Computed values

## Y2TiCu6 in P6/mmm
PBEsol results
volume: 15.8 Å³/atom

## HgZn3STe3 in R3m
PBEsol results
volume: 27.2 Å³/atom

## Zr2Nb5 in I4/mmm
r2SCAN results
volume: 19.5 Å³/atom

## L12 Mn3Ge in Pm-3m, -0.8% (111) biaxial strain
PET-OMat-S (machine-learned potential) results
volume: 12.1 Å³/atom